Co(0001) with H at 1 ML in the fcc hollows compared to a-SiO2 with 4.1 surface OH per nm², initial uptake of tricarbonyl(trimethylenemethane)ruthenium with no inhibitor, precursor partial pressure 10 Pa by transition-state theory on rev-vdW-DF2//r²SCAN+rVV10 (no better than guessing on published processes) (remark: this method missed its lab check on sticking probabilities; first steps on ideal surfaces, not a film's selectivity; one patch of a glass that a learned potential made; the reference surface relaxed to a lower form; the slab has a lower form; this approach missed its lab check on selectivity; uptake on H-covered Co may be too low) => log10 of the uptake rate on Co covered with H relative to that on SiO2, 150 °C -18.8